Relaxed structures from a DFT study of interstitial Ag at the perfect screw dislocation in Si (Fd-3m)

They can include metastable forms and reference structures, such as a clean host or a free molecule. Learned potentials proposed many of the starting structures, and made any amorphous part.

The defect in the dipole's cell (AgSi576, charge -1), relaxed in r2SCAN:
577
Lattice="20.3435 -18.8596 1.9249 19.8426 18.8596 -1.9245 0 0 15.3992" pbc="T T T"
Si 28.89 9.815 -0.958
Si 13.287 8.964 -0.695
Si 26.654 9.078 -0.735
Si 13.28 6.609 -0.628
Si 15.507 9.768 -0.556
Si 24.412 13.012 -0.579
Si 17.761 5.877 -0.464
Si 24.432 5.929 -0.533
Si 19.979 6.685 -0.455
Si 19.973 9.041 -0.497
Si 22.194 9.846 -0.54
Si 15.511 12.124 -0.525
Si 22.19 12.204 -0.487
Si 17.728 12.931 -0.447
Si 17.789 3.523 -0.323
Si 17.71 15.285 -0.312
Si 19.919 16.105 -0.291
Si 13.571 -0.453 0.05
Si 15.734 0.366 -0.029
Si 39.077 0.388 0.008
Si 19.853 18.456 -0.039
Si 5.594 0.442 0.083
Si 28.769 0.545 0.307
Si 24.642 -3.511 0.399
Si 13.506 -2.811 0.362
Si 5.483 2.786 0.361
Si 34.527 3.475 0.394
Si 26.863 -2.708 0.545
Si 32.309 2.653 0.522
Si 11.321 -3.7 0.645
Si 7.716 3.506 0.61
Si 11.306 -6.019 0.719
Si 7.71 5.881 0.706
Si 29.151 -6.683 0.842
Si 30.013 6.673 0.845
Si 30.021 9.032 0.92
Si 9.055 -6.685 1.042
Si 9.927 9.011 0.972
Si 9.926 6.648 1.052
Si 31.38 -5.949 1.179
Si 27.75 3.684 1.23
Si 27.761 6.005 1.165
Si 12.166 9.746 1.193
Si 25.541 9.861 1.232
Si 31.388 -3.593 1.258
Si 14.409 5.846 1.346
Si 25.544 12.222 1.297
Si 6.763 -2.663 1.378
Si 12.204 2.679 1.352
Si 16.632 6.645 1.437
Si 23.317 6.712 1.401
Si 16.627 9.001 1.387
Si 23.316 9.069 1.369
Si 18.848 9.806 1.429
Si 14.39 12.9 1.391
Si 4.544 -3.485 1.499
Si 33.602 -2.814 1.527
Si 25.564 2.795 1.525
Si 14.425 3.488 1.494
Si 21.098 5.908 1.479
Si 18.841 12.161 1.474
Si 21.058 12.968 1.463
Si 10.286 -0.548 1.605
Si 18.911 2.737 1.637
Si 21.121 3.552 1.612
Si 21.031 15.322 1.606
Si 33.552 -0.466 1.829
Si 25.501 0.436 1.849
Si 23.334 -0.38 1.92
Si 2.199 0.416 1.911
Si 12.406 0.355 1.885
Si 18.977 0.387 1.909
Si 35.753 0.359 1.915
Si 16.774 -0.43 1.958
Si 6.673 -0.339 2.031
Si 19.16 -16.12 2.182
Si 21.37 -15.305 2.204
Si 21.279 -3.54 2.211
Si 16.832 -2.783 2.189
Si 21.348 -12.95 2.335
Si 19.089 -6.7 2.34
Si 14.621 -3.589 2.292
Si 23.489 -2.723 2.258
Si 35.666 2.703 2.264
Si 4.358 3.575 2.288
Si 16.882 -12.218 2.376
Si 23.566 -12.148 2.41
Si 16.875 -9.86 2.426
Si 23.566 -9.791 2.442
Si 19.097 -9.056 2.383
Si 14.632 -5.943 2.422
Si 21.308 -5.894 2.351
Si 14.659 -13.021 2.467
Si 25.79 -6.632 2.514
Si 10.156 -2.772 2.512
Si 12.413 -9.088 2.623
Si 25.786 -8.987 2.579
Si 12.417 -6.74 2.631
Si 28.039 -3.502 2.575
Si 31.162 3.492 2.551
Si 28.027 -5.869 2.701
Si 8.811 2.868 2.658
Si 31.154 5.855 2.695
Si 28.783 0.571 2.793
Si 8.709 0.561 2.933
Si 28.892 9.833 2.897
Si 7.935 -5.865 3.033
Si 11.058 5.849 3.045
Si 32.523 -6.768 3.108
Si 28.914 2.876 3.069
Si 26.651 6.737 3.137
Si 26.658 9.088 3.133
Si 7.947 -3.497 3.154
Si 30.268 -2.819 3.165
Si 11.06 3.482 3.185
Si 13.284 6.631 3.232
Si 13.28 8.992 3.169
Si 24.435 5.936 3.321
Si 15.507 9.777 3.298
Si 22.192 9.84 3.31
Si 15.503 12.132 3.331
Si 24.41 12.999 3.264
Si 34.724 -3.607 3.443
Si 24.45 3.582 3.446
Si 17.755 5.87 3.385
Si 19.975 6.678 3.394
Si 19.971 9.034 3.352
Si 22.189 12.196 3.361
Si 17.721 12.938 3.407
Si 3.397 -2.719 3.484
Si 15.563 2.7 3.475
Si 17.779 3.514 3.525
Si 17.696 15.293 3.543
Si 36.932 -2.79 3.552
Si 22.24 2.772 3.556
Si 19.907 16.107 3.565
Si 26.765 -0.337 3.726
Si 3.241 -0.379 3.827
Si 36.889 -0.437 3.8
Si 15.604 0.358 3.834
Si 22.283 0.423 3.827
Si 32.543 0.367 3.835
Si 39.09 0.384 3.846
Si 19.833 18.456 3.841
Si 30.438 -0.587 3.947
Si 13.38 -0.458 3.934
Si 20.097 -0.402 3.858
Si 5.405 0.438 3.903
Si 22.492 -16.094 4.104
Si 18.037 -15.342 4.14
Si 17.954 -3.568 4.129
Si 20.165 -2.753 4.107
Si 24.642 -3.488 4.241
Si 13.492 -2.802 4.211
Si 5.47 2.796 4.214
Si 34.53 3.492 4.248
Si 18.01 -12.986 4.279
Si 24.686 -12.931 4.338
Si 20.229 -12.178 4.27
Si 20.222 -9.821 4.31
Si 15.757 -6.725 4.334
Si 22.44 -6.658 4.301
Si 17.975 -5.923 4.259
Si 13.541 -12.237 4.435
Si 15.758 -9.081 4.366
Si 22.444 -9.017 4.353
Si 24.664 -5.851 4.396
Si 26.861 -2.666 4.357
Si 32.311 2.688 4.38
Si 26.91 -12.152 4.509
Si 13.54 -9.884 4.502
Si 26.911 -9.797 4.521
Si 11.26 -3.523 4.46
Si 7.655 3.685 4.497
Si 11.266 -5.898 4.555
Si 7.67 6.004 4.571
Si 29.147 -6.689 4.691
Si 30.019 6.662 4.683
Si 29.14 -9.047 4.766
Si 9.929 9.028 4.823
Si 30.02 9.023 4.763
Si 9.051 -6.665 4.9
Si 9.922 6.669 4.897
Si 31.402 -6.033 5.008
Si 27.791 5.927 5.012
Si 31.415 -3.716 5.064
Si 27.789 3.569 5.074
Si 12.157 9.78 5.067
Si 25.532 9.871 5.086
Si 6.774 -2.695 5.2
Si 12.214 2.649 5.229
Si 14.409 5.832 5.195
Si 16.628 8.999 5.237
Si 23.312 9.068 5.22
Si 25.533 12.225 5.154
Si 4.553 -3.503 5.34
Si 14.433 3.47 5.348
Si 21.096 5.909 5.328
Si 16.631 6.641 5.289
Si 23.313 6.712 5.252
Si 18.85 9.806 5.278
Si 18.846 12.163 5.32
Si 14.383 12.911 5.25
Si 21.066 12.972 5.311
Si 33.6 -2.833 5.367
Si 25.576 2.795 5.372
Si 8.69 0.532 5.455
Si 18.907 2.738 5.483
Si 21.117 3.554 5.459
Si 21.042 15.328 5.45
Si 33.655 -0.482 5.689
Si 6.571 -0.371 5.736
Si 18.972 0.386 5.734
Si 25.665 0.449 5.659
Si 16.782 -0.433 5.76
Si 23.446 -0.369 5.755
Si 2.196 0.414 5.813
Si 35.818 0.355 5.775
Si 12.301 0.324 5.881
Si 19.163 -16.125 6.03
Si 16.828 -2.783 6.029
Si 21.375 -15.314 6.052
Si 14.618 -3.592 6.137
Si 21.295 -3.528 6.064
Si 23.512 -2.711 6.114
Si 35.67 2.697 6.109
Si 4.355 3.575 6.144
Si 21.353 -12.958 6.184
Si 16.885 -12.209 6.227
Si 19.101 -9.049 6.235
Si 19.096 -6.692 6.194
Si 21.316 -5.884 6.203
Si 14.664 -13.01 6.325
Si 23.572 -12.154 6.261
Si 16.879 -9.852 6.278
Si 23.565 -9.798 6.291
Si 14.633 -5.946 6.262
Si 12.408 -9.083 6.444
Si 25.792 -9.017 6.423
Si 12.409 -6.727 6.433
Si 25.785 -6.655 6.357
Si 27.997 -3.505 6.392
Si 30.356 -0.577 6.401
Si 8.82 2.755 6.363
Si 31.152 3.502 6.407
Si 28.009 -5.869 6.543
Si 10.166 -2.882 6.506
Si 31.144 5.864 6.548
Si 28.891 9.815 6.743
Si 10.267 -0.576 6.784
Si 7.919 -5.862 6.892
Si 30.24 -2.868 6.879
Si 11.042 5.847 6.886
Si 32.502 -6.723 7.001
Si 7.918 -3.497 7.033
Si 28.922 2.843 6.989
Si 11.029 3.479 7.006
Si 26.652 6.723 6.96
Si 13.284 8.97 7.008
Si 26.657 9.072 6.967
Si 13.279 6.613 7.074
Si 15.505 9.773 7.145
Si 24.414 13.009 7.124
Si 17.764 5.876 7.237
Si 24.435 5.93 7.165
Si 19.981 6.684 7.246
Si 19.975 9.039 7.203
Si 22.196 9.844 7.162
Si 15.506 12.13 7.177
Si 22.192 12.202 7.214
Si 34.707 -3.596 7.302
Si 3.416 -2.72 7.325
Si 15.581 2.706 7.333
Si 24.448 3.577 7.292
Si 17.724 12.933 7.253
Si 36.916 -2.785 7.412
Si 22.237 2.769 7.398
Si 17.791 3.523 7.378
Si 17.703 15.288 7.385
Si 19.913 16.105 7.407
Si 32.342 0.325 7.54
Si 22.293 0.417 7.641
Si 28.746 0.594 7.565
Si 3.373 -0.377 7.684
Si 20.086 -0.402 7.69
Si 26.655 -0.374 7.698
Si 36.857 -0.437 7.692
Si 15.735 0.365 7.673
Si 39.05 0.386 7.716
Si 19.847 18.457 7.658
Si 13.571 -0.453 7.751
Si 5.597 0.443 7.784
Si 22.486 -16.092 7.966
Si 18.037 -15.341 7.987
Si 17.948 -3.562 7.975
Si 20.161 -2.752 7.953
Si 18.011 -12.986 8.126
Si 20.229 -12.179 8.116
Si 17.968 -5.918 8.108
Si 24.653 -3.5 8.097
Si 13.507 -2.812 8.062
Si 5.484 2.787 8.062
Si 34.512 3.47 8.087
Si 24.689 -12.929 8.198
Si 20.223 -9.823 8.158
Si 15.754 -9.078 8.217
Si 22.445 -9.017 8.201
Si 15.749 -6.721 8.185
Si 22.441 -6.66 8.151
Si 24.665 -5.86 8.244
Si 26.879 -2.695 8.24
Si 32.288 2.649 8.208
Si 13.531 -12.22 8.285
Si 13.526 -9.858 8.349
Si 11.321 -3.7 8.346
Si 7.717 3.509 8.31
Si 26.905 -12.129 8.407
Si 26.909 -9.778 8.398
Si 11.307 -6.019 8.419
Si 7.711 5.884 8.405
Si 29.138 -6.666 8.54
Si 30.014 6.665 8.543
Si 29.144 -9.031 8.619
Si 30.02 9.025 8.62
Si 9.055 -6.686 8.743
Si 9.926 6.655 8.75
Si 9.926 9.02 8.669
Si 31.351 -5.893 8.876
Si 27.753 3.653 8.924
Si 27.767 5.983 8.867
Si 12.159 9.77 8.885
Si 25.545 9.851 8.936
Si 31.339 -3.502 8.961
Si 14.411 5.844 9.043
Si 25.546 12.215 8.999
Si 6.765 -2.664 9.078
Si 12.204 2.679 9.051
Si 16.632 6.646 9.136
Si 23.321 6.708 9.102
Si 16.628 9.002 9.085
Si 23.318 9.065 9.07
Si 18.848 9.806 9.128
Si 14.382 12.915 9.088
Si 4.547 -3.487 9.2
Si 33.578 -2.802 9.227
Ag 30.237 -0.489 9.239
Si 25.561 2.797 9.224
Si 14.426 3.487 9.192
Si 21.102 5.905 9.179
Si 18.842 12.161 9.171
Si 21.059 12.968 9.161
Si 10.286 -0.548 9.305
Si 18.915 2.736 9.336
Si 21.126 3.549 9.311
Si 21.032 15.322 9.302
Si 33.435 -0.46 9.528
Si 23.358 -0.379 9.617
Si 2.195 0.416 9.608
Si 12.406 0.355 9.585
Si 18.988 0.386 9.606
Si 25.531 0.445 9.555
Si 35.677 0.364 9.616
Si 16.781 -0.43 9.656
Si 6.677 -0.339 9.73
Si 19.152 -16.122 9.884
Si 21.364 -15.306 9.905
Si 21.285 -3.538 9.91
Si 16.835 -2.783 9.887
Si 21.346 -12.951 10.035
Si 19.09 -6.7 10.04
Si 14.622 -3.589 9.992
Si 23.497 -2.722 9.959
Si 35.643 2.706 9.966
Si 4.358 3.577 9.987
Si 16.877 -12.222 10.075
Si 23.565 -12.147 10.11
Si 16.873 -9.862 10.125
Si 23.567 -9.788 10.142
Si 19.096 -9.057 10.083
Si 14.632 -5.944 10.121
Si 21.309 -5.893 10.051
Si 14.651 -13.024 10.165
Si 25.79 -6.625 10.215
Si 10.156 -2.773 10.213
Si 12.412 -9.091 10.323
Si 25.787 -8.981 10.279
Si 12.416 -6.742 10.331
Si 28.037 -3.483 10.285
Si 31.157 3.471 10.256
Si 28.027 -5.854 10.408
Si 8.813 2.868 10.356
Si 31.148 5.84 10.395
Si 8.711 0.562 10.633
Si 28.893 9.825 10.598
Si 7.936 -5.867 10.734
Si 11.059 5.851 10.741
Si 32.508 -6.735 10.798
Si 28.904 2.87 10.784
Si 26.66 6.71 10.847
Si 26.663 9.069 10.837
Si 7.948 -3.498 10.854
Si 30.229 -2.718 10.941
Si 28.739 0.568 10.918
Si 11.061 3.484 10.883
Si 13.284 6.635 10.925
Si 13.281 8.996 10.856
Si 24.437 5.931 11.024
Si 15.507 9.781 10.993
Si 22.192 9.838 11.009
Si 15.503 12.137 11.024
Si 24.41 12.999 10.962
Si 34.715 -3.589 11.143
Si 17.756 5.869 11.083
Si 19.975 6.677 11.093
Si 19.971 9.033 11.051
Si 22.189 12.195 11.06
Si 17.722 12.94 11.102
Si 36.927 -2.784 11.248
Si 3.398 -2.718 11.181
Si 15.564 2.699 11.173
Si 17.78 3.513 11.222
Si 24.451 3.577 11.151
Si 17.7 15.295 11.235
Si 22.241 2.768 11.257
Si 19.91 16.108 11.26
Si 3.243 -0.378 11.521
Si 26.694 -0.381 11.488
Si 36.864 -0.432 11.486
Si 15.606 0.357 11.531
Si 22.295 0.418 11.526
Si 39.074 0.386 11.534
Si 19.835 18.458 11.526
Si 13.381 -0.459 11.632
Si 20.105 -0.403 11.555
Si 5.407 0.439 11.599
Si 32.472 0.365 11.612
Si 22.492 -16.093 11.803
Si 18.022 -15.347 11.84
Si 17.954 -3.569 11.827
Si 20.166 -2.755 11.806
Si 24.632 -3.502 11.95
Si 13.492 -2.804 11.91
Si 5.471 2.796 11.911
Si 18.002 -12.99 11.978
Si 24.687 -12.929 12.037
Si 20.223 -12.182 11.969
Si 20.218 -9.825 12.01
Si 15.755 -6.728 12.034
Si 22.435 -6.664 12.002
Si 17.973 -5.924 11.959
Si 34.515 3.49 11.957
Si 13.535 -12.245 12.136
Si 15.755 -9.085 12.066
Si 22.441 -9.021 12.053
Si 24.657 -5.861 12.1
Si 26.853 -2.702 12.087
Si 30.375 -0.544 12.1
Si 32.293 2.691 12.107
Si 26.911 -12.149 12.208
Si 13.535 -9.891 12.202
Si 26.914 -9.793 12.22
Si 11.26 -3.526 12.159
Si 7.656 3.684 12.196
Si 11.266 -5.901 12.255
Si 7.671 6.004 12.27
Si 29.153 -6.682 12.392
Si 30.016 6.648 12.389
Si 29.144 -9.041 12.466
Si 9.932 9.025 12.52
Si 30.018 9.012 12.464
Si 9.051 -6.67 12.601
Si 9.924 6.667 12.595
Si 31.404 -6.008 12.71
Si 27.794 5.897 12.735
Si 31.436 -3.682 12.79
Si 27.797 3.525 12.825
Si 12.164 9.771 12.758
Si 25.532 9.87 12.782
Si 6.773 -2.695 12.898
Si 12.214 2.649 12.928
Si 14.408 5.833 12.89
Si 16.628 8.999 12.932
Si 23.312 9.067 12.919
Si 25.532 12.224 12.85
Si 14.39 12.91 12.947
Si 4.553 -3.503 13.037
Si 14.433 3.471 13.045
Si 21.094 5.907 13.028
Si 16.631 6.641 12.985
Si 23.312 6.71 12.952
Si 18.849 9.807 12.975
Si 18.846 12.164 13.016
Si 21.065 12.973 13.008
Si 33.619 -2.806 13.082
Si 25.571 2.783 13.079
Si 21.042 15.329 13.148
Si 8.69 0.532 13.154
Si 18.905 2.737 13.182
Si 21.115 3.553 13.159
Si 33.675 -0.452 13.419
Si 6.57 -0.371 13.434
Si 18.971 0.385 13.429
Si 25.632 0.44 13.406
Si 16.78 -0.433 13.457
Si 23.423 -0.377 13.477
Si 2.198 0.415 13.503
Si 35.838 0.364 13.478
Si 12.302 0.324 13.578
Si 19.159 -16.124 13.727
Si 21.372 -15.315 13.749
Si 16.827 -2.784 13.728
Si 14.617 -3.594 13.836
Si 21.286 -3.534 13.766
Si 23.501 -2.72 13.819
Si 35.675 2.704 13.811
Si 4.355 3.574 13.842
Si 21.351 -12.959 13.882
Si 16.881 -12.212 13.928
Si 19.097 -9.052 13.935
Si 19.091 -6.696 13.894
Si 21.311 -5.889 13.904
Si 14.659 -13.013 14.027
Si 23.571 -12.156 13.96
Si 16.876 -9.855 13.978
Si 23.565 -9.801 13.991
Si 14.632 -5.949 13.962
Si 12.405 -9.09 14.146
Si 25.793 -9.021 14.124
Si 12.408 -6.732 14.133
Si 25.786 -6.659 14.06
Si 28.009 -3.519 14.117
Si 8.82 2.755 14.062
Si 31.124 3.479 14.139
Si 10.165 -2.883 14.205
Si 28.014 -5.881 14.251
Si 31.135 5.848 14.257
Si 10.267 -0.577 14.482
Si 30.419 -0.613 14.549
Si 7.918 -5.863 14.591
Si 11.043 5.845 14.585
Si 32.514 -6.737 14.688
Si 7.917 -3.498 14.732
Si 30.264 -2.925 14.652
Si 11.029 3.478 14.705
Si 26.645 6.73 14.658
Si 28.912 2.754 14.759
Si 34.729 -3.596 15.002
Si 3.416 -2.718 15.022
Si 15.579 2.708 15.031
Si 24.444 3.574 14.996
Si 36.935 -2.787 15.109
Si 22.232 2.768 15.101
Si 32.448 0.323 15.322
Si 22.266 0.416 15.349
Si 3.37 -0.376 15.38
Si 20.067 -0.404 15.392
Si 26.661 -0.385 15.416
Si 36.896 -0.438 15.38
Si 22.487 -16.091 15.662
Si 18.041 -15.337 15.687
Si 17.943 -3.565 15.675
Si 20.153 -2.754 15.654
Si 18.013 -12.984 15.826
Si 20.231 -12.179 15.815
Si 17.965 -5.921 15.809
Si 24.688 -12.931 15.896
Si 20.222 -9.824 15.858
Si 15.75 -9.082 15.917
Si 22.443 -9.021 15.9
Si 15.746 -6.725 15.885
Si 22.437 -6.666 15.851
Si 24.66 -5.868 15.944
Si 13.524 -12.23 15.989
Si 26.905 -12.134 16.106
Si 13.522 -9.865 16.05
Si 26.91 -9.784 16.098
Si 29.147 -9.044 16.32
